Within r²SCAN, the nickel aluminum sulfide NiAl2S4 (space group P4_122) (remark: without LO-TO splitting) is found to have a top zone-centre optical mode of 467 cm-1. Within r2SCAN+U, nickel pyrovanadate (space group P2_1/c) (remark: without LO-TO splitting) is found to have a top zone-centre optical mode of 972 cm-1. Within r²SCAN, the chromium zirconium sulfide Cr2ZrS4 (space group C2/m) (remark: without LO-TO splitting) is found to have a top zone-centre optical mode of 352 cm-1. Within r²SCAN, NdBi2O4Br (space group P4/mmm) (remark: without LO-TO splitting) is found to have a top zone-centre optical mode of 524 cm-1.